formula, system, functional, E_strained − E_unstrained [meV atom⁻¹], "σ (uniaxial, tension positive) [GPa]"
wurtz-stannite Cu₂CdSiSe₄, [100] axis strained uniaxially by -1%, r2SCAN meta-GGA, 0.494, -0.708